Task: estimate the DFT-HSE06 result for Zr substituting for Y (next to 3 S, 1 Se and 2 Si) in Y4SiSeS2 [P2/m] (1 in 16).
Answer: substitutional energy 1.20 eV

Q: What does optB88-vdW give for Si<sub>As</sub> in ScPd<sub>5</sub>As [P4/mmm] (1 of 4 replaced) (remark: doubtful: it includes the strain energy of another functional's geometry)?
A: The substitutional energy is -0.93 eV.

Task: estimate the r2SCAN+rVV10 result for Mn<sub>Zn</sub> in B3 zinc oxide (1 of 27 replaced).
Answer: substitutional energy -0.42 eV

Task: estimate the r2SCAN+rVV10 result for Nb substituting for Bi (site 1 of 3) in nevskite (BiSe) [P-3m1] (1 in 18) (remark: doubtful: it includes the strain energy of another functional's geometry).
Answer: substitutional energy -0.12 eV

Task: estimate the MACE-MPA-0 (machine-learned potential) result for Hf<sub>Y</sub> (8-fold site) in Y<sub>3</sub>TaO<sub>7</sub> [Cmcm] (1 of 12 replaced).
Answer: substitutional energy 1.43 eV

Q: What does DFT-PBEsol give for B<sub>Si</sub> in orthorhombic barium orthosilicate (1 of 4 replaced)?
A: The substitutional energy is 3.77 eV.

Q: What does TM give for Sr<sub>Ca</sub> (next to 4 Ca and 12 Pt) in Ca<sub>3</sub>LaPt<sub>8</sub> [Cm] (1 of 9 replaced) (remark: doubtful: it includes the strain energy of another functional's geometry)?
A: The substitutional energy is 0.25 eV.

Task: estimate the PET-OMat-S (machine-learned potential) result for Nb<sub>Sc</sub> in ScFe<sub>4</sub>Ga [F-43m] (1 of 4 replaced).
Answer: substitutional energy 0.13 eV

Q: What does r2SCAN+rVV10 give for Mg substituting for Cd in CdAs2 [I4122] (1 in 8)?
A: The substitutional energy is -0.84 eV.

Q: What does r2SCAN+rVV10 give for La substituting for Sc (site 3 of 3) in B-type Sc2O3 [C2/m] (1 in 12)?
A: The substitutional energy is 1.84 eV.

Task: estimate the PET-OMat-S (machine-learned potential) result for Ir<sub>Ta</sub> in tantalum disilicide [P3<sub>2</sub>12] (1 of 9 replaced).
Answer: substitutional energy 1.41 eV

Task: estimate the DFT-HSE06 result for Hg<sub>In</sub> (site 2 of 3) in YSc<sub>3</sub>In<sub>3</sub>N<sub>7</sub> [Cm] (1 of 9 replaced) (remark: doubtful: it includes the strain energy of another functional's geometry).
Answer: substitutional energy 3.79 eV

Task: estimate the SOGGA result for Ba<sub>Y</sub> (site 1 of 2) in bixbyite yttrium oxide (1 of 16 replaced) (remark: doubtful: it includes the strain energy of another functional's geometry).
Answer: substitutional energy 5.24 eV

Task: estimate the DFT-HSE06 result for Se<sub>Te</sub> (5-fold site) in CsRbTe<sub>3</sub> [Cc] (1 of 18 replaced) (remark: doubtful: it includes the strain energy of another functional's geometry).
Answer: substitutional energy 0.09 eV

Task: estimate the r2SCAN+rVV10 result for In<sub>Ti</sub> in Ba<sub>2</sub>ZrTiO<sub>6</sub> [Fm-3m] (1 of 4 replaced) (remark: doubtful).
Answer: substitutional energy 7.22 eV

Q: What does PET-OMat-S (machine-learned potential) give for Bi<sub>Co</sub> in TiCoSi [P-62m] (1 of 9 replaced)?
A: The substitutional energy is 4.07 eV.

Q: What does r2SCAN+rVV10 give for Zn<sub>Ni</sub> in BiNiF<sub>6</sub> [R-3] (1 of 4 replaced) (remark: doubtful: the cells may differ in a second way, such as a distortion that only some of them made, so their differences needn't come from the stated change)?
A: The substitutional energy is -0.80 eV.

Task: estimate the DFT-r2SCAN result for Co<sub>Ni</sub> (next to 12 Ni) in CrNi<sub>3</sub> [P4/mmm] (1 of 27 replaced) (remark: doubtful: the cell isn't fully relaxed).
Answer: substitutional energy -2.30 eV

Task: estimate the BEEF-vdW result for Na<sub>Mg</sub> in anti-bixbyite magnesium nitride (1 of 24 replaced) (remark: doubtful: it includes the strain energy of another functional's geometry).
Answer: substitutional energy 3.02 eV

Q: What does r2SCAN+rVV10 give for Hg<sub>Ga</sub> (site 2 of 2) in beta-gallium(III) selenide (1 of 20 replaced) (remark: doubtful: it includes the strain energy of another functional's geometry)?
A: The substitutional energy is 1.90 eV.

Task: estimate the SevenNet-l3i5 (machine-learned potential) result for Ga<sub>Fe</sub> in epsilon-iron (1 of 36 replaced) (remark: doubtful: it relaxed to a cell whose proportions differ from the given one's by over 8%).
Answer: substitutional energy -0.80 eV

Task: estimate the r2SCAN+SOC result for Hf<sub>Ti</sub> in Ti<sub>3</sub>Ni [Pm-3n] (1 of 24 replaced) (remark: doubtful: it includes the strain energy of another functional's geometry).
Answer: substitutional energy 0.29 eV

Task: estimate the DFT-HSE06 result for Se<sub>As</sub> (site 1 of 2) in Cd<sub>2</sub>Sn<sub>2</sub>As<sub>3</sub>Sb [C2] (1 of 12 replaced) (remark: doubtful: it includes the strain energy of another functional's geometry).
Answer: substitutional energy -0.01 eV

Q: What does DFT-r2SCAN give for Cd substituting for Al (12-fold site) in Mn2CoAl3 [P4/mmm] (1 in 12) (remark: doubtful)?
A: The substitutional energy is 1.26 eV.

Task: estimate the DFT-HSE06 result for Zr<sub>Hf</sub> in Hf<sub>2</sub>CoAl<sub>8</sub> [P4/mmm] (1 of 8 replaced) (remark: doubtful: it includes the strain energy of another functional's geometry).
Answer: substitutional energy -0.46 eV

Q: What does PET-MAD-S 1.6 (machine-learned potential) give for S substituting for At in Fr2LiYAt6 [Fm-3m] (1 in 24)?
A: The substitutional energy is 0.77 eV.

Task: estimate the DFT-PBEsol result for Ge<sub>As</sub> (site 1 of 2) in In<sub>3</sub>Ga<sub>3</sub>P<sub>4</sub>As<sub>2</sub> [P1] (1 of 6 replaced).
Answer: substitutional energy 1.21 eV

Q: What does DFT (LDA) give for Te<sub>S</sub> (site 2 of 2) in Cd<sub>2</sub>Zn<sub>2</sub>S<sub>3</sub>Se [Fmm2] (1 of 12 replaced) (remark: doubtful: it includes the strain energy of another functional's geometry)?
A: The substitutional energy is 1.14 eV.

Q: What does r2SCAN+SOC give for Cl<sub>Se</sub> in a sheet of PtSSe (1 of 12 replaced) (remark: doubtful: it includes the strain energy of another functional's geometry)?
A: The substitutional energy is 0.77 eV.

Task: estimate the AM05 result for Cd substituting for Ga (site 4 of 5) in Ga5AlNP5 [Pm] (1 in 10) (remark: doubtful: it includes the strain energy of another functional's geometry).
Answer: substitutional energy 1.60 eV

Task: estimate the MACE-MPA-0 (machine-learned potential) result for Ti<sub>Zr</sub> in ZrTa<sub>3</sub>Nb<sub>4</sub> [P4/mmm] (1 of 4 replaced).
Answer: substitutional energy -0.15 eV

Task: estimate the DFT-HSE06 result for Zn<sub>Co</sub> (site 2 of 3) in La<sub>2</sub>Co<sub>5</sub>B<sub>4</sub> [Fmmm] (1 of 15 replaced).
Answer: substitutional energy 1.82 eV